[r²SCAN with semicore states] a-InGaZnO₄ at a low density of 4.75 g/cm³, O atom (bonded to 1 In and 2 Ga at 1.84 to 2.14 Å), undefected host, quenched structure no. 5 (remark: such values missed their lab check; a learned potential made the glass): ¹⁷O NMR quadrupolar coupling parameter C_Q = 2.85 MHz